When an N atom (in C2H6N; bonded to 2 C, and to Ge of the surface) of reacted Sn(NMe2)4 (split into C6H18N3Sn (on Ge) and C2H6N (on Ge)) on p(2×2) asymmetric-dimer reconstruction of clean Ge(100) (adsorbed at a surface density of 0.78 × 10¹⁴ per cm²) is calculated with r2SCAN+rVV10 (remark: other products may be lower), the bond length d(N-C) is 1.45 Å, the N–Ge bond length to the surface is 1.87 Å and the perpendicular height above the outermost heavy atom of the adsorbate-free substrate is 1.4 Å.
We ran r2SCAN+rVV10 on an N atom (in C6H18N3Sn; bonded to 2 C and Sn; one of 3 alike) of the adsorbed product of the step O-H* + Sn(NMe2)4 → O-Sn(NMe2)3* + HNMe2 on amorphous SiO₂ surface with OH at an areal density of 4.1 nm⁻² (adsorbed at a surface density of 0.69 × 10¹⁴ per cm²) (remark: one small patch, and a learned potential made the glass; the surface is metastable, as it has a lower form; the product may have lower forms) and found that its bond length d(N-C) is 1.46 Å, its bond length d(N-Sn) is 2.00 Å and its perpendicular height above the outermost heavy atom of the adsorbate-free substrate is -0.4 Å.
We ran r2SCAN+rVV10 on an N atom (in C4H13N2OTi; bonded to 2 C and Ti) of the adsorbed product of the step O-Ti(NMe2)3* + H2O → O-Ti(NMe2)2(OH)* + HNMe2 (earlier: Ti(NMe2)4 binds at O-H and loses NMe2 as HNMe2) on amorphous Ta₂O₅ surface with OH at an areal density of 4.7 nm⁻² (adsorbed at a surface density of 0.79 × 10¹⁴ per cm²) (remark: one small patch, and a learned potential made the glass; the surface is metastable, as it has a lower form; the product may have lower forms) and found that its bond length d(N-C) is 1.44 Å, its bond length d(N-Ti) is 1.86 Å and its perpendicular height above the outermost heavy atom of the adsorbate-free substrate is 0.0 Å.